Compound & Symmetry & Case & Theory & Remark & Result \\
\hline
SrTe$_3$ & P-42$_1$m & (100) face, film 3.9 angstroms in thickness & DFT-PBEsol & - & surface formation energy 0.35 J/m2 \\
TiCu$_2$Li$_2$S$_4$ & I-42m & - & DFT-PBEsol & - & mean atomic volume 18.4 Å³/atom \\
TlSe-type TlS & - & (101) face, film 5.1 angstroms in thickness & HSE06@PBE & - & CBM depth below vacuum 3.28 eV \\
Sr2CoWO6 & I4/m & (100) surface, 8.3 Å film & DFT-PBEsol & not the ground state & surface formation energy 1.14 J/m2 \\
PbMn2O6 & P-31m & (11-20) surface, 4.9 Å film & DFT-HSE06 & not the ground state & CBM depth below vacuum 5.80 eV \\
Al$_2$CuNiIr$_2$Zr$_2$ & P-4m2 & neutral Ni antisite on the Al site (Ni$_{Al}$), relative to the pure elements, supercell of 32 atoms & MACE-MPA-0 (machine-learned potential) & - & formation energy 1.44 eV \\
ordered AlP$_{0.25}$As$_{0.25}$Sb$_{0.5}$ & P3m1 & (11-20) face, film 4.1 angstroms in thickness & DFT-PBEsol & - & valence band maximum below the vacuum level 5.52 eV \\
TaBaSe$_3$ & P6$_3$/mmc & (10-10) face, film 6.1 angstroms in thickness & MACE-MPA-0 (machine-learned potential) & - & surface formation energy 0.17 J/m2 \\
Al$_2$FeMn & I-4m2 & neutral Fe antisite on the Mn site (Fe$_{Mn}$), relative to the pure elements, supercell of 36 atoms & r2SCAN+rVV10 & doubtful: it includes the strain energy of another functional's geometry & formation energy 0.16 eV \\
Ga$_3$Fe & P4$_2$/mnm & Pt substitutional on Ga (Pt$_{Ga}$) (3-fold site), 8.33% Pt doping & DFT-PBEsol & doubtful: the moment doesn't fit the electron count, so bands are partly filled on this k-mesh & net spin magnetic moment per cell 2.628 μB; highest spin moment of any atom 0.901 μB \\
Al$_2$InNAs$_2$ & - & slab cut parallel to the (11-20) plane, approximately 8 Å thick, indexed in the ordered unit cell, with Sb on the outermost As sites & DFT-HSE06 & - & theoretical E$_{gap}$ 1.68 eV \\
Pd$_4$Mn & I4/m & (001) face, film 5.9 angstroms in thickness & DFT-r2SCAN & not the ground state & workfunction 4.77 eV \\
TiVO3 & R-3 & Zr substituting for Ti, 1 in 8 & DFT-HSE06 & - & theoretical largest energy gap near the Fermi level 1.772 eV; theoretical occupied-unoccupied gap 1.772 eV; net spin magnetic moment per cell 0.000 μB; highest spin moment of any atom 2.257 μB \\
BiCu$_4$Mg & F-43m & - & PET-OMAD-S (machine-learned potential) & - & VRH shear modulus G 36.07 GPa; Young's modulus E in the Hill approximation 95.88 GPa; C$_{11}$ 131.3 GPa; C$_{12}$ 74.44 GPa; C$_{44}$ 42.31 GPa; Poisson's ratio (Hill) 0.329 \\
Sc$_3$SiN & P4/mbm & (100) face, film 9.1 angstroms in thickness & DFT-r2SCAN & - & surface formation energy 1.46 J/m2 \\
Ni$_4$Ir & I4/m & (101) face, film 9.0 angstroms in thickness & DFT-r2SCAN & - & net magnetization 0.81 μB per atom \\
Pd$_3$Fr$_2$Te$_4$ & Fmmm & Cs substitutional on Fr (Cs$_{Fr}$), 1 in every 8 substituted & DFT-HSE06 & doubtful: it includes the strain energy of another functional's geometry & ΔE$_{sub}$ -0.13 eV \\
ordered Sb$_2$S$_{0.5}$Te$_{2.5}$ & - & neutral Sb vacancy defect (Vac$_{Sb}$) (site 3 of 4) in a sheet, 20 atoms/cell & rev-vdW-DF2 & doubtful & workfunction 5.36 eV \\
VNbO$_4$ & Pmc2$_1$ & - & LDA+U & doubtful: it includes the strain energy of another functional's geometry & ΔH$_{mix}$ relative to VO$_2$ (Pnma) and NbO$_2$ (Pnma) -215.1 meV/atom \\
ordered PbCd$_{0.5}$Hg$_{0.5}$Sn$_2$Se$_4$ & P2/m & - & PET-OMAD-S (machine-learned potential) & - & bulk elastic modulus 54 GPa \\
Au$_4$Ni & I4/m & (101) face, film 10.0 angstroms in thickness & DFT-PBEsol & - & workfunction 5.14 eV \\
ordered TiIn$_{0.5}$Al$_{0.5}$ & P4/mmm & - & DFT-PBEsol & - & θ$_D$ from elastic constants 435.0 K \\
Sn$_4$Sb$_3$Te & Cmmm & neutral interstitial Sb (Sb$_{i}$), relative to the pure elements, supercell of 32 atoms & DFT-r2SCAN & - & formation energy 1.83 eV \\
AuKRbAs & Ama2 & (110) face, film 4.9 angstroms in thickness & PET-OMat-S+D3(BJ) (machine-learned potential) & - & surface formation energy 0.52 J/m2 \\